DFT results

[r2SCAN] orthorhombic Ti3SiN in Cmcm: number of electrons in occupied 3d states per Ti atom = 2.9, occupied Ti 3d band center relative to the Fermi level = -2.13 eV, number of electrons in occupied 3p states per Si atom = 3.1, occupied Si 3p band center relative to the Fermi level = -3.17 eV, number of electrons in occupied 2p states per N atom = 4.1, occupied N 2p band center relative to the Fermi level = -5.23 eV
[r2SCAN] orthorhombic ThMoB4 in Cmmm: number of electrons in occupied 6d states per Th atom = 2.5, occupied Th 6d band center relative to the Fermi level = -3.97 eV, number of electrons in occupied 5f states per Th atom = 0.6, occupied Th 5f band center relative to the Fermi level = -2.44 eV, number of electrons in occupied 4d states per Mo atom = 5.0, occupied Mo 4d band center relative to the Fermi level = -3.07 eV
[r2SCAN] orthorhombic CaCoH4 in Cmcm: formation energy = -0.43 eV per atom
[r2SCAN] Sc3ZrSn2C2 in P3m1: average volume per atom = 18.2 Å^3/atom
[r2SCAN] tetragonal La2PdAl7 in I41md: Vzz at the Pd nucleus = 0.82 ×10²¹ V/m², ηQ(Pd) = 0.27, magnitude of e²qQ/h at the Pd site = 13.0 MHz, frequency of the uppermost Pd NQR line = 3.85 MHz
[HSE06] tetragonal KNpF8 in P4/nmm: computed direct band gap = 3.42 eV, computed band gap with SOC = 2.65 eV, computed min. direct gap (incl. SOC) = 2.65 eV
[HSE06] tetragonal Li6NI3 in I4/m: computed energy gap = 3.59 eV
[r2SCAN] orthorhombic LaAuAl in Pnma: average volume per atom = 23.1 Å^3/atom